{"compound": "TaC", "space_group": "Fm-3m, no. 225", "system": "V_C–Cl complex, 6 Ta and 12 C around the chlorine atom", "method": "r2SCAN", "remark": "not checked against measurements; the small cell strains the interstitial, raising its energy", "interstitial Cl–vacancy binding energy without zero-point correction (positive = attractive) [eV]": 5.51, "E_b of interstitial Cl to the vacancy (with ZPE, E_b > 0 for attraction) [eV]": 5.51}
{"compound": "amorphous InGaZnO4", "system": "In atom (bonded to 6 O; 3.88 Å from the defect) at interstitial H (charge +1; as a hydroxyl; nearest metals Ga at 2.5 Å, In at 2.7 Å, In at 2.8 Å, Ga at 3.1 Å and In at 3.1 Å)", "method": "r2SCAN", "remark": "such values missed their lab check, which had only other elements; a learned potential made the glass; the sign means little, as η is near 1", "¹¹⁵In C_Q [MHz]": 118, "electric field gradient asymmetry parameter": 0.98}
{"compound": "otherwise H-covered Ge(110)", "system": "reaction SiHCl3(g) → SiHCl2* + Cl* (dissociative adsorption) at two bonded surface atoms (bare Ge and bare Ge), 1.36 nm² cell", "method": "r²SCAN+rVV10", "difference in zero-point energy between the transition state and the adsorbed state [eV]": -0.01, "zero-point vibrational energy (ZPVE) correction to the TS energy, relative to the separated reactants [eV]": 0.00, "ZPE contribution to the adsorption energy of the precursor state before reaction [eV]": 0.01, "change in zero-point energy from the separated reactants to the product [eV]": 0.02}
{"compound": "methylated amorphous SiO2 (a model of SiOCH), with 2.8 Si-CH3 and 1.4 OH per nm²", "system": "reaction [C2H3O2]* + Ru(dmpd)2 → dmpd* + [C2H3O2]Ru(dmpd) (Ru(dmpd)2 = bis(2,4-dimethylpentadienyl)ruthenium) at a full inhibitor layer of acetic acid (bound by AcOH + OH* → C2H3O2* + H2O; 0.7 per nm²), 1.45 nm² cell, gas at 10 Pa", "method": "transition-state theory on HSE06-D3(BJ)//r²SCAN+rVV10", "remark": "not checked against measurements; a higher saddle may lie on the way; a spectator ligand has slipped on or left its metal; from a constrained structure, not a true saddle; one patch of a glass that a learned potential made; the slab may have a lower form; with estimated vibrations", "log k (base 10, k in s⁻¹) for the surface reaction from the adsorbed state at 250 °C": -23.8}
{"compound": "gaseous trichlorooxovanadium (VOCl3)", "system": "O atom (bonded to V), single molecule in vacuum", "method": "r²SCAN on r²SCAN+rVV10 geometries", "Bader atomic charge q(O) in the electronic ground state [e]": -0.65, "net Bader charge of the core-ionized oxygen atom, core-hole charge included [e]": -0.41}
{"compound": "GaN:Zn (P6_3mc, N_Zn = 9.2×10²⁰ cm⁻³, substitutional on 2.08% of the Ga sublattice)", "system": "neutral dopants on a regular lattice, r2SCAN cell of the dopant-free crystal, SOC off", "method": "TASK on r²SCAN geometries", "remark": "not checked against measurements", "doping-induced shift of the lowest VBM-derived level [eV]": -0.366, "spectral weight carried by the lowest component of the split valence band maximum [%]": 11, "shift of the second-lowest VBM sublevel (doped − undoped) [eV]": 0.120, "spectral weight of the second-lowest VBM-derived level [%]": 87}
{"compound": "Ir", "space_group": "Fm-3m, no. 225", "system": "sodium substitutional (Na_Ir)", "method": "PBEsol on r²SCAN geometries", "remark": "not checked against measurements", "heat of solution of Na from bulk sodium [eV]": 1.74}
{"compound": "reaction Ru(CH3C(CH)CHC(CH2)CH3)(dmpd)* → Ru(dmpd)* + CH3C(CH)CHC(CH2)CH3* on Ru(10-15)", "system": "dmpd: 2,4-dimethylpentadienyl", "method": "harmonic transition-state theory on optB88-vdW//rev-vdW-DF2", "remark": "the same calculation in rev-vdW-DF2 missed its lab check on barriers; the barrier may be far too high, as the path may not begin at the reactant's lowest pose", "log₁₀ of the forward rate constant k_f (s⁻¹) at 200 °C": 2.2, "log₁₀ of the forward rate constant k_f (s⁻¹) at 300 °C": 4.2, "log₁₀ of the forward rate constant k_f (s⁻¹) at 400 °C": 5.6, "log10(k_rev/s⁻¹) at 300 °C, per site at unit coverages": 0.1}
{"compound": "an isolated pair of neutral Mg and Sb atoms", "system": "lowest electronic state found, head-on collision, by centre-of-mass energy", "method": "scalar-relativistic r²SCAN", "remark": "not checked against measurements; the basis may hold a barely bound electron too tightly", "internuclear separation at closest approach for E = 3000 eV [Å]": 0.3548}
{"compound": "5-layer stack of WS2 in AbA BcB CbC AcA CaC stacking", "system": "site letters run upward through the stack, cations lowercase and anions uppercase", "method": "r²SCAN+rVV10", "remark": "not checked against measurements", "mean electrostatic potential at the atomic positions in layer 2 referenced to that in layer 1 (bottom layer counted first) [mV]": -47.1, "interlayer electron transfer from layer 1 up to layer 2 [×10¹² cm⁻²]": 1.66, "mean electrostatic potential at the atomic positions in layer 3 referenced to that in layer 2 (bottom layer counted first) [mV]": 0.3, "interlayer electron transfer from layer 2 up to layer 3 [×10¹² cm⁻²]": 0.00, "mean electrostatic potential at the atomic positions in layer 4 referenced to that in layer 3 (bottom layer counted first) [mV]": 54.9, "interlayer electron transfer from layer 3 up to layer 4 [×10¹² cm⁻²]": -1.69}
{"compound": "2H-WSe2", "space_group": "P63/mmc, no. 194", "system": "magnesium-on-tungsten substitution (Mg_W)", "method": "DD-RSH-CAM", "nearest-neighbour Mg–Se distance, charge state 0 [Å]": 2.60, "displacement of Mg from the lattice site in charge state 0 [Å]": 0.06, "nearest-neighbour Mg–Se distance, charge state -1 [Å]": 2.60, "displacement of Mg from the lattice site in charge state -1 [Å]": 0.04}
{"compound": "gas-phase EI fragmentation SiCl2Br2 + e⁻ → [SiCl2Br]⁺ + Br + 2e⁻", "method": "PBE0-D3(BJ)//ωB97X-D3(BJ)", "remark": "not checked against measurements", "thermochemical reaction threshold ΔE(0 K) [eV]": 11.63}
{"compound": "loss of one Br atom from adsorbed CH3Br to the surface, forming CH3* and Br*, on Si-terminated MoSi2(112) in the tetragonal phase", "method": "r²SCAN+rVV10//rev-vdW-DF2", "remark": "not checked against measurements", "reaction energy E_rxn, non-interacting separate adsorbates [eV]": -2.50}
{"compound": "hydroxylated tetragonal SrTiO3(001), SrO-ended, with 3.3 OH that bridge two Sr and 3.3 lattice OH per nm²", "system": "etch step *Sr + *OH + HF(g) + NH3(g) → *Sr-F + H2O(g) + NH3(g) (HF turning OH into H2O, with NH3 as the proton's relay, with its F going to Sr), 1.21 nm² cell", "method": "HSE06-D3(BJ)//r²SCAN+rVV10", "remark": "not checked against measurements; a barrierless path may exist; a higher saddle may lie on the way; the saddle covers only a later part of the step; the saddle covers only part of the step; the saddle may be that of another motion; the surface is metastable, as it has a lower form", "activation energy of the reverse reaction, measured from the adsorbed products [eV]": 0.43}
{"compound": "H interstitial at the asymmetric Σ75 (3 -4 0)/(2 -11 10) grain boundary in fcc Cu (misorientation 52.2°)", "system": "site ranked 107 of 151 by stability with a machine-learned interatomic potential (1 = most stable), 1.04 solute atoms/nm²", "method": "r2SCAN", "remark": "may depend on the cell's size", "nearest-neighbor H-Cu distance (shortest) [Å]": 1.66, "q_Bader(H solute) [e]": -0.28, "Voronoi cell volume of the H solute [Å^3]": 7.0}
{"compound": "copper–barium neutral-atom pair in isolation", "system": "lowest state found, referenced to the free atoms", "method": "scalar-relativistic r²SCAN", "remark": "not checked against measurements", "interatomic potential at 2.2 Å [eV]": -0.921, "interatomic potential at 2.4 Å [eV]": -1.662}
{"compound": "IrAl", "space_group": "Pm-3m, no. 221", "system": "(100) surface plane, outer planes as cut: Ir/Al/Ir/Al at depths of 0.0/1.5/3.0/4.5 Å", "method": "r²SCAN+rVV10//rev-vdW-DF2", "remark": "not checked against measurements", "work function φ [eV]": 4.84}
{"compound": "CH3N(CH2)NH2(ads) → CH3N(CH)NH2(ads) + H(ads) on the Rh(111) surface", "method": "rev-vdW-DF2", "stretched C-H bond length in the TS geometry (bond breaking) [Å]": 1.55, "absolute value of the transition-state imaginary frequency, frozen slab [cm^-1]": 856, "q_Bader(ads) at the TS [e]": -0.03, "change in forward activation energy on including zero-point energy [eV]": -0.16}
{"compound": "Co", "space_group": "Fm-3m, no. 225", "method": "RPBE on rescaled PBEsol geometries", "remark": "not checked against measurements", "bulk ballistic conductance per unit area along [1-10] at 300 K [×10¹⁵ S/m²]": 1.59}
{"compound": "monoclinic As2Se3", "space_group": "P21/c, no. 14", "system": "germanium-on-arsenic substitution (Ge_As), at the 4e position coordinated by 3 Se atoms, mean bond length 2.42 Å, using elemental reservoirs", "method": "rev-vdW-DF2 with HSE06 band edges", "remark": "not checked against measurements", "ΔH_f (E_F = E_VBM + E_g/2) [eV]": 0.12, "energetically most favorable charge state, Fermi level halfway between VBM and CBM [e]": -1}
{"compound": "bare NiAl(110)", "system": "surface Al atom (bonded to 6 Ni and 3 Al, and to Cl of the adsorbate; 0.1 Å above the adsorbate-free surface's top heavy atom; one of 4 alike) beside intact adsorbed ZrCl4, coverage 1.08 per nm²", "method": "r²SCAN ΔSCF on r²SCAN+rVV10 geometries", "remark": "its lab check passed, but had no case like this; its calibration, in a metal, may not carry over", "Al 2p3/2 core-level binding energy relative to E_F (calibrated against one experimental peak) [eV]": 72.78}
{"compound": "amorphous indium gallium zinc oxide with an atomic ratio of In:Ga:Zn = 1:4:1", "system": "O atom (bonded to 1 In, 1 Ga and 1 Zn at 1.83 to 2.11 Å), melt-quench model no. 1, without defects", "method": "LAK on r²SCAN geometries", "remark": "such values missed their lab check; a learned potential made the glass", "¹⁷O C_Q [MHz]": 4.82}
{"compound": "Bi at the coincidence interface of Cu(111) with O-terminated α-quartz SiO2(0001)", "system": "one solute atom per 0.66 nm², matched at 4:1 surface cells, rotated by 0°, SiO2 strained by 2.8% and 2.8%", "method": "RPBE", "remark": "not checked against measurements; an idealized interface, with no sites tried inside the SiO2", "solute segregation energy to the lowest-energy site from a substitutional site in bulk Cu (negative if bound) [eV]": -0.93}
{"compound": "cristobalite-like GeSe2", "space_group": "I-42d", "system": "Cl on Se's site", "method": "r²SCAN+rVV10 with HSE06 band edges", "remark": "a charge may not be stable; this method missed its lab check", "transition level ε(0/+) measured from the VBM [eV]": 1.26, "transition level ε(0/+) measured down from the CBM [eV]": 1.12, "transition level ε(-/0) measured from the VBM [eV]": 1.33, "transition level ε(-/0) measured down from the CBM [eV]": 1.04}